Simulation summary

DFT-PBEsol run on Ag3CuI4 (I-42m, tetragonal), Vac_Cu^{0} defect, vs. pure elements, 32 atoms/cell finished: energy of formation = 0.0 eV
DFT-PBEsol run on Ba2Au4GaGe3 (P-4m2), neutral H interstitial, 30-atom cell, from the pure elements finished: energy of formation = 0.1 eV
BLYP run on high-pressure hexagonal dilithium carbonate, O_i^{0} defect, vs. pure elements, 36 atoms/cell (remark: doubtful: it includes the strain energy of another functional's geometry) finished: energy of formation = 3.3 eV
BEEF-vdW run on NaBe4As3 (R-3m), neutral O interstitial, 32-atom cell, from the pure elements finished: energy of formation = -2.3 eV
SevenNet-0 (machine-learned potential) run on Nb3MoS7Se (R3m), neutral S vacancy (site 4 of 7), 36-atom cell, from the pure elements (remark: doubtful: it includes the strain energy of another functional's geometry) finished: energy of formation = 2.5 eV
AM05 run on Ge7Mn2Y3 (P2/m, monoclinic), Vac_Ge^{0} defect (site 3 of 4), vs. pure elements, 24 atoms/cell (remark: doubtful: it includes the strain energy of another functional's geometry) finished: energy of formation = 2.1 eV
MACE-MPA-0 (machine-learned potential) run on IrLa2O2P2Ru (P-4m2, tetragonal), Vac_O^{0} defect (site 2 of 2), vs. pure elements, 32 atoms/cell finished: energy of formation = 4.9 eV
DFT-r2SCAN run on CuOY3 (Cmcm, orthorhombic), Y_Cu^{0} defect, vs. pure elements, 30 atoms/cell finished: energy of formation = 2.4 eV
DFT-PBEsol run on AlNb2O8Sc (Cm, monoclinic), Al_Nb^{0} defect (5-fold site), vs. pure elements, 36 atoms/cell finished: energy of formation = 4.9 eV
DFT-r2SCAN run on AuNPtSr2 (P4/mmm, tetragonal), Vac_N^{0} defect, vs. pure elements, 30 atoms/cell finished: energy of formation = 1.8 eV
PET-MAD-S 1.6 (machine-learned potential) run on TaTi3C4 (Pm-3m), neutral C vacancy (next to 6 Ti), 32-atom cell, from the pure elements finished: energy of formation = 0.7 eV
DFT (LDA) run on MoNb2S8Ta (Pmm2, orthorhombic), Vac_S^{0} defect (site 3 of 4), vs. pure elements, 24 atoms/cell (remark: doubtful: it includes the strain energy of another functional's geometry) finished: energy of formation = 3.8 eV